{"formula": "VO2", "sg": "Fm-3m", "xc": "r2SCAN", "largest single-site spin moment (m_max) [μB]": 1.143}
{"formula": "Ba2TiRuO6", "sg": "Fm-3m", "xc": "SevenNet-l3i5 (machine-learned potential)", "B_0 [GPa]": 159}
{"formula": "ZnO", "sg": "F-43m", "xc": "HSE06@PBE", "calculated lowest direct bandgap [eV]": 2.439, "experimental value": "band gap 3.27 eV (zinc blende)"}
{"formula": "Li3SrAlTe4", "sg": "P-43m", "xc": "r2SCAN", "calculated band gap E_g [eV]": 1.98}
{"formula": "MoGa", "sg": "P2_13", "xc": "PET-MAD-S 1.6 (machine-learned potential)", "mean atomic volume [Å³/atom]": 15.2}
{"formula": "Ba2SrTi3O9", "sg": "Pm", "xc": "PBEsol", "remark": "doubtful", "m_h* (harmonic average over directions) [mₑ]": 1.176}
{"formula": "Hf3TiAl2C2", "sg": "P-6m2", "xc": "r2SCAN", "formation energy [eV atom⁻¹]": -0.80}
{"formula": "BaSrNb2O6", "sg": "P4/mmm", "xc": "MACE-MPA-0 (machine-learned potential)", "mean atomic volume [Å³/atom]": 13.9}